Computed values

Compound; Symmetry; Case; Theory; Remark; Result
six-coordinate site of α-AlF3(01-12); -; ligand transfer F* + BBr3 → Br* + BFBr2, which hands Br to a top Al atom (originally bonded to 6 F), 1.92 nm² surface cell; r2SCAN+rVV10; -; "net Bader charge on the reacting Al atom at the saddle point 2.66 e; net Bader charge on the reacting F atom at the saddle point -0.87 e; net Bader charge on the reacting B atom at the saddle point 2.02 e; net Bader charge on the reacting Br atom at the saddle point -0.76 e"
non-crystalline In–Ga–Zn oxide with [In]:[Ga]:[Zn] = 1:1:2; -; "O vacancy holding one H (charge 0; as H on metal; the missing O was bonded to 1 In and 2 Zn; nearest metals Zn at 1.7 Å, Zn at 2.0 Å, In at 2.3 Å, Zn at 3.0 Å and Zn at 3.1 Å)"; HSE06 on r2SCAN geometries; "not checked against measurements; a learned potential made the glass; this form is never the stable one in HSE06"; "square root of the second central moment of the full EPR spectrum due to In, Ga and H hyperfine interactions 178.6 mT; rms width of the whole ESR spectrum from In, Ga and H hyperfine coupling with the dominant nucleus omitted 49.7 mT; spin PR (fraction of the ~160-atom supercell) 0.045"
β-Si3N4(0001) slab capped with 6.0 NH2/nm² and 6.0 NH/nm²; -; etch step (*N)2(*NH)Si(SH) + HF(g) + H2O(g) → (*N)2SiF(SH) + *NH2 + H2O(g) (HF breaking the Si-N back bond (to *NH), with H2O as the proton's relay), 1.50 nm² surface cell; HSE06-D3(BJ)//r2SCAN+rVV10 with a ωB97M-V cluster correction; "r2SCAN+rVV10 missed its lab check on barriers; a higher saddle may lie on the way; the path runs on past a lower adduct"; "TS energy relative to isolated reactants 0.93 eV; reverse barrier height (from an intermediate state) 1.25 eV"
alpha-Ga2O3; #167; gold interstitial (Au(i)); DD-RSH-CAM; "a lower state may be missing; the guest may have taken a host atom's site; this method missed its lab check on levels"; "ZPL position for electron capture by a center of charge +3 2.96 eV; reorganisation energy λ for electron capture by a centre of charge +3 1.41 eV; mean energy of the phonons coupled to electron capture by a center of charge +3 69 meV; lower bound to the Huang-Rhys S factor for electron capture at a centre in charge state +3 20.4; classical nonradiative multiphonon (NMP) barrier for electron capture in charge state +3 0.43 eV; Eem (radiative e⁻ capture, initial charge +3) 1.55 eV"
clean (111) surface of germanium in its 2×2 adatom reconstruction; -; "reaction BCl3(g) → BCl2* + Cl* (dissociative adsorption; BCl2 goes to the Ge rest atom and Cl to the Ge adatom) at an adatom and the nearest rest atom (bare Ge and bare Ge), 1.66 nm² surface cell"; RPBE//r2SCAN+rVV10; r2SCAN+rVV10 missed its lab check on barriers; "activation energy from the adsorbed state 0.43 eV; ETS relative to separated reactants 0.41 eV; reverse barrier 0.57 eV"
zincite (ZnO); -; sodium–copper complex (NaZn–CuZn), charge 0, spin 1, about Cs symmetry, nucleus: Na with 4 O at 2.17 to 2.25 Å, part of the defect, 3.17 Å from the atom with the most spin; PBEsol on HSE06 geometries; -; "CQ(²³Na) 1.32 MHz; local spin population from Voronoi analysis 0.003 electrons"
TiN; #225; scandium incorporated on the titanium sublattice (ScTi), chemical potentials bounded by the elemental phases or spontaneous vacancy formation, competing compounds not considered; RPBE on r2SCAN geometries; not checked against measurements; "solution energy of Sc under Ti-rich conditions, relative to bulk Sc -1.28 eV; solution energy of Sc under N-rich conditions, relative to bulk Sc -3.04 eV"
a single In adatom on Mo(211); -; -; transition-state theory on PBEsol with r2SCAN+rVV10's prefactor; the same calculation in r2SCAN+rVV10 missed its lab check on barriers; "site-to-site jump frequency per path along the easiest direction at 25 °C 4.2e+07 s⁻¹; site-to-site jump frequency per path along the easiest direction at 100 °C 3.6e+08 s⁻¹; site-to-site jump frequency per path along the easiest direction at 250 °C 4.1e+09 s⁻¹; site-to-site jump frequency per path along the easiest direction at 400 °C 1.6e+10 s⁻¹"
Si-Ge bond cleavage of Si(OSiH3)2(GeH3)-GeH3 by F⁻ in water (cluster model of SiGe beneath its native oxide); -; 1 M etchant, 3 more waters treated explicitly, associative channel; ωB97M-V/SMD//B3LYP-D4; "this method missed its lab check; ωB97M-V's barriers for Ge and SiGe are far above those from measured etch rates"; "electronic part (gas phase) of the Gibbs activation barrier at 25 °C -123.8 kJ mol⁻¹; implicit solvation contribution to the free energy barrier at 25 °C 83.3 kJ mol⁻¹; thermal contribution to the activation enthalpy (excluding zero-point energy) at 25 °C -4.8 kJ mol⁻¹; −TΔ‡S (25 °C) 70.8 kJ mol⁻¹"
monoclinic HfO2(-111) after fluorination to a coverage of 18.3 F/nm²; -; one impact of a neutral 25 eV Kr atom, incidence along the surface normal, impact parameter 1.14 Å with respect to F at height 1.0 Å and 1.30 Å with respect to Hf at depth 0.5 Å, surface temperature 0 K, depth counted downward from the top host atom; r2SCAN molecular dynamics; "the total energy wasn't well conserved; one trajectory, not a mean"; "kinetic energy of the target slab 55.2 fs into the simulation 8.39 eV; kinetic energy of the target slab 74.2 fs into the simulation 8.16 eV; kinetic energy of the target slab 134.2 fs into the simulation 7.86 eV; kinetic energy of the target slab 181.8 fs into the simulation 8.39 eV; kinetic energy of the target slab 205.8 fs into the simulation 9.23 eV; kinetic energy of the target slab 253.8 fs into the simulation 9.08 eV"
indium zinc oxide (amorphous, 5 In per 1 Zn); -; "O atom (bonded to 4 In; 2.75 Å from the defect) at interstitial H (charge +1; as a hydroxyl; nearest metals In at 2.5 Å, In at 2.6 Å, In at 2.7 Å, In at 2.8 Å and Zn at 2.9 Å)"; HSE06 on r2SCAN geometries; "such values missed their lab check; a learned potential made the glass"; ¹⁷O C_Q 2.99 MHz
unsupported 6-cation-layer ZrO2 (-111) slab cleaved from the monoclinic P21/c phase; -; with 2 H2O taken up on each face, doped with 1 Ti for Zr per 44 Å² cell, dopants in the outermost cation layer; LDA on r2SCAN+rVV10 geometries; "not checked against measurements; sensitive to the arrangement of H"; change in vacuum-level offset upon doping (face nearer the dopants minus far face) -0.28 eV
WSi2; #139; yttrium incorporated on the tungsten sublattice (YW), chemical potentials bounded by the elemental phases or spontaneous vacancy formation, competing compounds not considered; r2SCAN; "not checked against measurements; may not be converged with the cell's size"; "solution energy of Y under W-rich conditions, relative to bulk Y 3.08 eV; solution energy of Y under Si-rich conditions, relative to bulk Y 2.15 eV"
rutile GeO2; P42/mnm; W on Ge's site; r2SCAN; the spin is unsure; "unpaired-spin count for q = +2 0.0; unpaired-spin count for q = +1 1"
alpha-GaN; -; hydrogen–tin complex (H(i)–Sn(Ga)), charge +1, spin 1/2, about Cs symmetry, nucleus: Ga with 4 N at 1.93 to 1.97 Å, 3.2 Å from the atom with the most spin; r2SCAN on HSE06 geometries; this charge is never the stable one; "⁶⁹Ga quadrupolar coupling constant CQ 6.88 MHz; local spin population from Voronoi analysis 0.000 electrons"
GaP (F-43m) at a substitutional Cd doping level of 3.9×10²⁰ cm⁻³ (Ga-site dopant fraction x = 1.56%); -; neutral dopants on a regular lattice, r2SCAN cell of the dopant-free crystal, SOC off; r2SCAN; the same calculation in HSE06 missed its lab check; "hole Drude effective mass 0.480 m_e; unscreened free-carrier plasma energy 1.05 eV"
intermediate of the gas-phase ligand exchange Ru(CH2CHCH2)2(cod) + AlCl3 → Ru(CH2CHCH2)(cod)Cl + Al(CH2CHCH2)Cl2; -; "singlet, with both the old and the new bonds; cod: 1,5-cyclooctadiene"; ωB97X-D3(BJ); -; "ΔS with respect to the free reactants at 298 K and 1 bar -172.8 J/(mol K); q_Hirshfeld (first reactant fragment) 0.29 e"
gaseous SeO2Cl; -; name: chlorodioxoselenium; binary-encounter-Bethe (BEB) theory on G0W0 levels//ωB97X-D3(BJ); not checked against measurements; electron energy at the ionization cross section maximum 82 eV
Ru(0001)-p(2×2)-O (θ = 1/4, hcp sites); -; "C atom (bonded to 3 H and C; one of 8 alike) of intact adsorbed Hf(NEt2)4, θ = 0.57 nm⁻²"; r2SCAN on r2SCAN+rVV10 geometries; "the hole is probably overscreened in this small cell; a charge-transfer final state, so the main line may lie higher"; "Bader charge on core-ionised C, counting the hole's positive charge -1.07 e; screening electrons gained by the adsorbate with the core hole (Bader count, which overstates charge transfer) 0.52"
protolytic elimination of HN(CH3)2 from SiH3N(CH3)2 + CH3CH(CH3)OH to form SiH3OCH(CH3)2 in the gas phase; -; -; transition-state theory with Eckart tunneling on ωB97M-V//ωB97X-D3(BJ); this method missed its lab check on rates; "decadic logarithm of the reaction rate constant in cm³ per molecule per second at 100 °C in the high-pressure limit -23.1; decadic logarithm of the reaction rate constant in cm³ per molecule per second at 200 °C in the high-pressure limit -21.6; decadic logarithm of the reaction rate constant in cm³ per molecule per second at 300 °C in the high-pressure limit -20.6; decadic logarithm of the reaction rate constant in cm³ per molecule per second at 400 °C in the high-pressure limit -19.9"
interstitial O near the interface of HfO2/SiO2 on Si(001); -; 0.8 Å into the Si from interface 1, the upper (001) face of Si against SiO2, bonded to 2 Si at charge 0, bonded to 2 Si at charge -2; TASK; "one site in one model; the defect moves or rebonds away from this site; not converged with the cell's size; its depth differs with its charge; the same calculation in HSE06 missed its lab check"; ε(0/-2) − E_VBM, Si 0.87 eV
Ga3AlP4; #215; copper incorporated on the gallium sublattice (CuGa), chemically ordered alloy; r2SCAN; the spin is unsure; "unpaired-spin count for q = -1 1; unpaired-spin count for q = -2 0.0"
clean platinum (111) surface; -; "reaction Me* + H* → CH4 (ligand's removal by adsorbed hydrogen; following CH4 → Me* + H*), 1.07 nm² surface cell"; r2SCAN+rVV10; its electronic state is in doubt; "q_Bader of the reacting C atom at the TS -0.14 e; q_Bader of the reacting H atom at the TS 0.11 e"
the second intermediate in the aqueous cleavage of the Si-Si bond of SiH(OH)2-SiH3 (a cluster model of silicon) by OH⁻ with N(CH3)4⁺; -; "3 further explicit waters, etchant at 1 mol/L, its parts already together, associative path; at this point: with the bond broken and a new group on the center"; ωB97M-V/SMD//B3LYP-D4; -; "q_IAO(central Si) 1.66 e; intrinsic atomic orbital (IAO) charge of the departing silicon -0.29 e"